DFT results

r2SCAN+rVV10 predicts that orthorhombic CsSi13P3 [Pmmn] has a theoretical density of 2.65 g cm⁻³, a decomposition energy (negative if stable) of 14 meV atom⁻¹ and a cohesive energy per atom of 4.51 eV per atom.

r2SCAN+rVV10 gives tetragonal KAl6O2N5 [P-4m2] an E_f of -1.95 eV per atom.

r²SCAN predicts that a neutral vacant O site in trigonal Sc2TeO6 (scandium tellurate) [P321] (O-rich growth conditions) has an energy of formation of 3.47 eV.

r²SCAN predicts that tetragonal Sm3Fe4Ge13 [P4_2/mmc] has a theoretical density of 7.73 g cm⁻³, a decomposition energy (negative if stable) of 142 meV atom⁻¹ and a total DOS at the Fermi energy of 0.42 per eV per atom.

r²SCAN gives orthorhombic Mo4AgB4Sb [P222_1] an E_f of -0.35 eV per atom.

r²SCAN gives the tetragonal Pd2AuHg (101) surface [P4/mmm] a surface energy of 1.23 J/m².

r2SCAN+rVV10 predicts that rhombohedral InTe (indium(II) telluride) [R3m] has a theoretical density of 5.63 g cm⁻³, a decomposition energy (negative if stable) of -41 meV atom⁻¹ and a cohesive energy per atom of 3.01 eV per atom. Experiment gives InTe (tetragonal, I4/mcm) a density of 6.29 g/cm³.

r²SCAN predicts that monoclinic cobalt monogermanide has a V/N of 13.0 Å^3/atom.